Calculated properties

We ran rev-vdW-DF2 on the reaction between adsorbed PtCl2 and one hydrogen adatom yielding surface-bound PtCl and HCl on the Si-terminated (011) face of PtSi (axes chosen so that b < a < c) (remark: the saddle is only one stage's, and another may be higher; DFT didn't follow the whole path) and found that its stretched Pt-Cl bond length in the TS geometry (bond breaking) is 3.27 angstrom, its forming Cl-H bond distance at the TS is 1.30 angstrom, its ν_imag of the transition state (magnitude, slab frozen) is 27 cm-1, its net atomic Bader charges summed over the adsorbate in the transition state is -1.20 e and its ΔE_ZPE‡ for the forward reaction is -0.03 eV.